crystal  system  theory  remark  impurity segregation energy from substitutional solution in bulk iridium, energetically most favourable site (negative if bound) [eV]
Al at the coincidence interface of Ir(111) with Al-terminated α-Al2O3(0001)  1 solute per 0.77 nm², 3:1 surface unit cell match, twist angle 30°, Al2O3 strain -1.1% and -1.1%  GGA-PBEsol  not checked against measurements; an idealized interface, with no sites tried inside the Al2O3; the cell's two interfaces act on each other across the thin layer  -0.84